Simulation summary

## orthorhombic Sr4NiTaO8 in No. 65
r2SCAN+U results
11 component of the elastic stiffness tensor in Voigt notation: 227 GPa
12 component of the elastic stiffness tensor in Voigt notation: 75.1 GPa
13 component of the elastic stiffness tensor in Voigt notation: 81.9 GPa
22 component of the elastic stiffness tensor in Voigt notation: 251 GPa
23 component of the elastic stiffness tensor in Voigt notation: 68.5 GPa
33 component of the elastic stiffness tensor in Voigt notation: 227 GPa

## hexagonal Zr3AsP2 in No. 194
r²SCAN results
11 component of the elastic stiffness tensor in Voigt notation: 215 GPa
12 component of the elastic stiffness tensor in Voigt notation: 83.8 GPa
13 component of the elastic stiffness tensor in Voigt notation: 105 GPa
33 component of the elastic stiffness tensor in Voigt notation: 215 GPa
44 component of the elastic stiffness tensor in Voigt notation: 113 GPa

## monoclinic HfZr4O in No. 15
r²SCAN results
11 component of the elastic stiffness tensor in Voigt notation: 218 GPa
12 component of the elastic stiffness tensor in Voigt notation: 82.5 GPa
13 component of the elastic stiffness tensor in Voigt notation: 74.2 GPa
22 component of the elastic stiffness tensor in Voigt notation: 197 GPa
23 component of the elastic stiffness tensor in Voigt notation: 96.3 GPa
33 component of the elastic stiffness tensor in Voigt notation: 198 GPa

## rhombohedral La6UO12 in No. 148
r²SCAN results
11 component of the elastic stiffness tensor in Voigt notation: 203 GPa
12 component of the elastic stiffness tensor in Voigt notation: 105 GPa
13 component of the elastic stiffness tensor in Voigt notation: 81.0 GPa
33 component of the elastic stiffness tensor in Voigt notation: 206 GPa
44 component of the elastic stiffness tensor in Voigt notation: 51.9 GPa
14 component of the elastic stiffness tensor in Voigt notation: -3.6 GPa

## orthorhombic Y2SiB3 in No. 69
r²SCAN results
11 component of the elastic stiffness tensor in Voigt notation: 359 GPa
12 component of the elastic stiffness tensor in Voigt notation: 65.1 GPa
13 component of the elastic stiffness tensor in Voigt notation: 35.8 GPa
22 component of the elastic stiffness tensor in Voigt notation: 266 GPa
23 component of the elastic stiffness tensor in Voigt notation: 69.1 GPa
33 component of the elastic stiffness tensor in Voigt notation: 355 GPa

## triclinic KSb2Se4 in No. 2
r2SCAN+rVV10 results
45 component of the elastic stiffness tensor in Voigt notation: -3.1 GPa
46 component of the elastic stiffness tensor in Voigt notation: 5.1 GPa
56 component of the elastic stiffness tensor in Voigt notation: -1.8 GPa

## orthorhombic LaPdGa in No. 62
r²SCAN results
44 component of the elastic stiffness tensor in Voigt notation: 34.7 GPa
55 component of the elastic stiffness tensor in Voigt notation: 21.4 GPa
66 component of the elastic stiffness tensor in Voigt notation: 20.7 GPa

## monoclinic Ba2In2O5 (barium indate) in No. 15
r²SCAN results
44 component of the elastic stiffness tensor in Voigt notation: 45.6 GPa
55 component of the elastic stiffness tensor in Voigt notation: 45.9 GPa
66 component of the elastic stiffness tensor in Voigt notation: 61.8 GPa
15 component of the elastic stiffness tensor in Voigt notation: -8.9 GPa
25 component of the elastic stiffness tensor in Voigt notation: -5.8 GPa
35 component of the elastic stiffness tensor in Voigt notation: -18.2 GPa

## MgNb3Ir4 in P4/mmm
r²SCAN results
11 component of the elastic stiffness tensor in Voigt notation: 321 GPa
12 component of the elastic stiffness tensor in Voigt notation: 161 GPa
13 component of the elastic stiffness tensor in Voigt notation: 174 GPa
33 component of the elastic stiffness tensor in Voigt notation: 310 GPa
44 component of the elastic stiffness tensor in Voigt notation: 119 GPa
66 component of the elastic stiffness tensor in Voigt notation: 71.0 GPa

## HfZrO in P21/c
r²SCAN results
46 component of the elastic stiffness tensor in Voigt notation: 1.1 GPa

## orthorhombic BaCu2Ga3 in No. 63
r²SCAN results
11 component of the elastic stiffness tensor in Voigt notation: 133 GPa
12 component of the elastic stiffness tensor in Voigt notation: 39.5 GPa
13 component of the elastic stiffness tensor in Voigt notation: 42.1 GPa
22 component of the elastic stiffness tensor in Voigt notation: 136 GPa
23 component of the elastic stiffness tensor in Voigt notation: 52.8 GPa
33 component of the elastic stiffness tensor in Voigt notation: 140 GPa

## CaMnN2 in Pnma
r²SCAN results
44 component of the elastic stiffness tensor in Voigt notation: 60.0 GPa
55 component of the elastic stiffness tensor in Voigt notation: 40.4 GPa
66 component of the elastic stiffness tensor in Voigt notation: 53.6 GPa

## rhombohedral Y3Sc2 in No. 166
r²SCAN results
11 component of the elastic stiffness tensor in Voigt notation: 87.3 GPa
12 component of the elastic stiffness tensor in Voigt notation: 28.4 GPa
13 component of the elastic stiffness tensor in Voigt notation: 16.4 GPa
33 component of the elastic stiffness tensor in Voigt notation: 85.2 GPa
44 component of the elastic stiffness tensor in Voigt notation: 25.1 GPa
14 component of the elastic stiffness tensor in Voigt notation: -13.8 GPa

## Cu2InAlSe2S2 in C2
r²SCAN results
11 component of the elastic stiffness tensor in Voigt notation: 120 GPa
12 component of the elastic stiffness tensor in Voigt notation: 61.0 GPa
13 component of the elastic stiffness tensor in Voigt notation: 37.6 GPa
22 component of the elastic stiffness tensor in Voigt notation: 97.4 GPa
23 component of the elastic stiffness tensor in Voigt notation: 61.1 GPa
33 component of the elastic stiffness tensor in Voigt notation: 117 GPa

## triclinic Fe2TiV3(PO4)6 in No. 1
r2SCAN+U results
11 component of the elastic stiffness tensor in Voigt notation: 189 GPa
12 component of the elastic stiffness tensor in Voigt notation: 132 GPa
13 component of the elastic stiffness tensor in Voigt notation: 104 GPa
22 component of the elastic stiffness tensor in Voigt notation: 197 GPa
23 component of the elastic stiffness tensor in Voigt notation: 111 GPa
33 component of the elastic stiffness tensor in Voigt notation: 231 GPa

## tetragonal Y3Au2Zn in No. 123
r²SCAN results
11 component of the elastic stiffness tensor in Voigt notation: 125 GPa
12 component of the elastic stiffness tensor in Voigt notation: 62.8 GPa
13 component of the elastic stiffness tensor in Voigt notation: 62.0 GPa
33 component of the elastic stiffness tensor in Voigt notation: 121 GPa
44 component of the elastic stiffness tensor in Voigt notation: 38.9 GPa
66 component of the elastic stiffness tensor in Voigt notation: 42.5 GPa

## tetragonal ThP2S6 in No. 84
r2SCAN+rVV10 results
11 component of the elastic stiffness tensor in Voigt notation: 37.7 GPa
12 component of the elastic stiffness tensor in Voigt notation: 4.2 GPa
13 component of the elastic stiffness tensor in Voigt notation: 19.0 GPa
33 component of the elastic stiffness tensor in Voigt notation: 80.0 GPa
44 component of the elastic stiffness tensor in Voigt notation: 14.7 GPa
66 component of the elastic stiffness tensor in Voigt notation: 3.6 GPa

## SrCa2Si6 in C2/m
r²SCAN results
11 component of the elastic stiffness tensor in Voigt notation: 117 GPa
12 component of the elastic stiffness tensor in Voigt notation: 20.1 GPa
13 component of the elastic stiffness tensor in Voigt notation: 35.0 GPa
22 component of the elastic stiffness tensor in Voigt notation: 143 GPa
23 component of the elastic stiffness tensor in Voigt notation: 68.7 GPa
33 component of the elastic stiffness tensor in Voigt notation: 98.5 GPa

## triclinic ICl3 (iodine trichloride) in No. 2
r2SCAN+rVV10 results
44 component of the elastic stiffness tensor in Voigt notation: 8.7 GPa
55 component of the elastic stiffness tensor in Voigt notation: 9.7 GPa
66 component of the elastic stiffness tensor in Voigt notation: 10.5 GPa
14 component of the elastic stiffness tensor in Voigt notation: 1.0 GPa
15 component of the elastic stiffness tensor in Voigt notation: 5.0 GPa
16 component of the elastic stiffness tensor in Voigt notation: 3.4 GPa

## La2CoO5 in P1
r2SCAN+U results
44 component of the elastic stiffness tensor in Voigt notation: 47.2 GPa
55 component of the elastic stiffness tensor in Voigt notation: 46.6 GPa
66 component of the elastic stiffness tensor in Voigt notation: 43.8 GPa
14 component of the elastic stiffness tensor in Voigt notation: 0.5 GPa
15 component of the elastic stiffness tensor in Voigt notation: 3.5 GPa
16 component of the elastic stiffness tensor in Voigt notation: 3.1 GPa

## rhombohedral AgCrSe2 (silver chromium diselenide) in No. 166
r²SCAN results
11 component of the elastic stiffness tensor in Voigt notation: 126 GPa
12 component of the elastic stiffness tensor in Voigt notation: 46.6 GPa
13 component of the elastic stiffness tensor in Voigt notation: 58.3 GPa
33 component of the elastic stiffness tensor in Voigt notation: 104 GPa
44 component of the elastic stiffness tensor in Voigt notation: 8.8 GPa
14 component of the elastic stiffness tensor in Voigt notation: 2.8 GPa

## LiP in P21/c
r²SCAN results
11 component of the elastic stiffness tensor in Voigt notation: 79.0 GPa
12 component of the elastic stiffness tensor in Voigt notation: 26.4 GPa
13 component of the elastic stiffness tensor in Voigt notation: 22.3 GPa
22 component of the elastic stiffness tensor in Voigt notation: 90.4 GPa
23 component of the elastic stiffness tensor in Voigt notation: 22.3 GPa
33 component of the elastic stiffness tensor in Voigt notation: 73.9 GPa

## orthorhombic La3RhSi2 in No. 62
r²SCAN results
11 component of the elastic stiffness tensor in Voigt notation: 103 GPa
12 component of the elastic stiffness tensor in Voigt notation: 41.9 GPa
13 component of the elastic stiffness tensor in Voigt notation: 44.4 GPa
22 component of the elastic stiffness tensor in Voigt notation: 105 GPa
23 component of the elastic stiffness tensor in Voigt notation: 55.3 GPa
33 component of the elastic stiffness tensor in Voigt notation: 64.5 GPa

## orthorhombic Y2RuPtAl4 in No. 38
r²SCAN results
44 component of the elastic stiffness tensor in Voigt notation: 29.0 GPa
55 component of the elastic stiffness tensor in Voigt notation: 52.4 GPa
66 component of the elastic stiffness tensor in Voigt notation: 86.6 GPa

## tetragonal ThOSe (thorium oxyselenide) in No. 129
r²SCAN results
11 component of the elastic stiffness tensor in Voigt notation: 223 GPa
12 component of the elastic stiffness tensor in Voigt notation: 92.3 GPa
13 component of the elastic stiffness tensor in Voigt notation: 91.2 GPa
33 component of the elastic stiffness tensor in Voigt notation: 150 GPa
44 component of the elastic stiffness tensor in Voigt notation: 68.6 GPa
66 component of the elastic stiffness tensor in Voigt notation: 85.2 GPa

## triclinic Sr2MnGaS5 in No. 1
r²SCAN results
24 component of the elastic stiffness tensor in Voigt notation: 0.0 GPa
25 component of the elastic stiffness tensor in Voigt notation: 4.7 GPa
26 component of the elastic stiffness tensor in Voigt notation: 0.0 GPa
34 component of the elastic stiffness tensor in Voigt notation: 0.0 GPa
35 component of the elastic stiffness tensor in Voigt notation: -2.6 GPa
36 component of the elastic stiffness tensor in Voigt notation: 0.0 GPa

## monoclinic Sc2Ga3Si2 in No. 12
r²SCAN results
11 component of the elastic stiffness tensor in Voigt notation: 192 GPa
12 component of the elastic stiffness tensor in Voigt notation: 50.7 GPa
13 component of the elastic stiffness tensor in Voigt notation: 39.0 GPa
22 component of the elastic stiffness tensor in Voigt notation: 178 GPa
23 component of the elastic stiffness tensor in Voigt notation: 66.1 GPa
33 component of the elastic stiffness tensor in Voigt notation: 160 GPa

## hexagonal La3RhIn3Ge2 in No. 189
r²SCAN results
11 component of the elastic stiffness tensor in Voigt notation: 121 GPa
12 component of the elastic stiffness tensor in Voigt notation: 41.7 GPa
13 component of the elastic stiffness tensor in Voigt notation: 52.0 GPa
33 component of the elastic stiffness tensor in Voigt notation: 137 GPa
44 component of the elastic stiffness tensor in Voigt notation: 61.7 GPa

## tetragonal Ag2CuGaS4 in No. 82
r²SCAN results
11 component of the elastic stiffness tensor in Voigt notation: 84.3 GPa
12 component of the elastic stiffness tensor in Voigt notation: 74.0 GPa
13 component of the elastic stiffness tensor in Voigt notation: 65.8 GPa
33 component of the elastic stiffness tensor in Voigt notation: 77.6 GPa
44 component of the elastic stiffness tensor in Voigt notation: 19.2 GPa
66 component of the elastic stiffness tensor in Voigt notation: 26.4 GPa

## δ-erbium(III) sulfide in No. 11
r²SCAN results
11 component of the elastic stiffness tensor in Voigt notation: 143 GPa
12 component of the elastic stiffness tensor in Voigt notation: 44.5 GPa
13 component of the elastic stiffness tensor in Voigt notation: 59.2 GPa
22 component of the elastic stiffness tensor in Voigt notation: 128 GPa
23 component of the elastic stiffness tensor in Voigt notation: 45.6 GPa
33 component of the elastic stiffness tensor in Voigt notation: 113 GPa

## tetragonal Zr2PdIn in No. 123
r²SCAN results
11 component of the elastic stiffness tensor in Voigt notation: 148 GPa
12 component of the elastic stiffness tensor in Voigt notation: 88.9 GPa
13 component of the elastic stiffness tensor in Voigt notation: 102 GPa
33 component of the elastic stiffness tensor in Voigt notation: 171 GPa
44 component of the elastic stiffness tensor in Voigt notation: 65.6 GPa
66 component of the elastic stiffness tensor in Voigt notation: 41.5 GPa

## monoclinic Pd2Cu2Zn3 in No. 12
r²SCAN results
46 component of the elastic stiffness tensor in Voigt notation: 14.1 GPa